Simulation summary

Compound; Symmetry; System; Theory; Result
Pd3Ga; #221; -; r2SCAN-L; "DOS within ~0.2 eV of EF 0.883 states/eV per atom; ⟨vF⟩ 3.252 10⁵ m/s"
Nb4Mn3Fe; #47; -1.6% isotropic strain within the (010) plane; PBEsol; "DOS within ~0.2 eV of EF 0.637 states/eV per atom; spin polarization near EF 42.05 %; maximum site-projected spin moment 0.803 Bohr magnetons; E(ε) − E(0) 8.055 meV atom⁻¹; mean in-plane stress σ∥ (positive = tensile) -5.821 GPa"
ScCo2Ga; #63; -; HSE12s; "DOS within ~0.2 eV of EF 0.323 states/eV per atom; spin polarization near EF 15.20 %; maximum site-projected spin moment 1.803 Bohr magnetons"
Mn2RuAuSb2; #115; -; r2SCAN; "DOS within ~0.2 eV of EF 0.533 states/eV per atom; spin polarization near EF 18.38 %; maximum site-projected spin moment 4.057 Bohr magnetons"
La4Ru4AlGa; #5; -1.2% isotropic strain within the (100) plane; HSE06; "DOS within ~0.2 eV of EF 0.333 states/eV per atom; E(ε) − E(0) 2.093 meV atom⁻¹; mean in-plane stress σ∥ (positive = tensile) -1.159 GPa"
Pt2In3; #164; under uniaxial strain of -3% in the [11-20] direction, other dimensions fixed; SOGGA; DOS within ~0.2 eV of EF 0.239 states/eV per atom
L12 VPd3; -; uniaxial [001] strain of +3%; BEEF-vdW; "DOS within ~0.2 eV of EF 1.285 states/eV per atom; spin polarization near EF 82.30 %; maximum site-projected spin moment 1.544 Bohr magnetons; E(ε) − E(0) 5.663 meV atom⁻¹; σ (uniaxial, tension positive) 3.995 GPa"
SrNiPb2; #63; under an applied pressure of 4.5 GPa; r2SCAN; DOS within ~0.2 eV of EF 0.529 states/eV per atom
ScZrBi; #139; -3% isotropic strain within the (110) plane; revTPSS; DOS within ~0.2 eV of EF 1.027 states/eV per atom
FePtNi3; #44; same cell size and shape as FeCoNi3; HSE03; "DOS within ~0.2 eV of EF 0.445 states/eV per atom; spin polarization near EF -48.00 %; maximum site-projected spin moment 3.248 Bohr magnetons"
Mn5Fe; Cm; -0.8% biaxial strain in the (100) plane; PBEsol; "DOS within ~0.2 eV of EF 1.190 states/eV per atom; E(ε) − E(0) 2.349 meV atom⁻¹; mean in-plane stress σ∥ (positive = tensile) -4.749 GPa"
Co2PtAl3; #123; -; HSE12; DOS within ~0.2 eV of EF 0.136 states/eV per atom